{"formula": "orthorhombic Sn3BaS4", "sg": "No. 63", "case": "119Sn Mössbauer spectrum", "xc": "r2SCAN+rVV10", "⟨δ⟩ relative to CaSnO3 or SnO2 [mm/s]": 3.31}
{"formula": "trigonal Ba2CN2F2", "sg": "No. 164", "xc": "r2SCAN shifted to the HSE06 gap", "absorption threshold for vertical transitions at α = 1 μm⁻¹ [eV]": 5.51, "calculated energy difference ΔE (absorption onset minus band gap) [eV]": 0.82, "absorption threshold for vertical transitions at α = 10 μm⁻¹ [eV]": 5.64, "α_dir(589 nm) [per μm]": 0.00, "ideal solar cell efficiency for a 0.5 μm thick absorber with direct absorption only [%]": 0.0}
{"formula": "orthorhombic nickel hydrogencyanamide", "sg": "No. 58", "xc": "r2SCAN shifted to the HSE06 gap", "RI at 589 nm (along a)": 1.92, "b-axis refractive index at 589 nm": 2.14, "index of refraction for c-polarized light (589 nm)": 1.68}
{"formula": "hexagonal Zn2Pd3Y", "sg": "No. 191", "xc": "r2SCAN", "unscreened Drude plasma energy [eV]": 4.98, "lowest principal unscreened plasma frequency [eV]": 3.67, "ħω of the lowest plasmon [eV]": 7.82, "plasmonic quality factor −ε1/ε2 at 633 nm": 0.28, "opaque-surface solar absorptance α_sol [%]": 34, "visible light transmittance of a 10 nm film [%]": 26}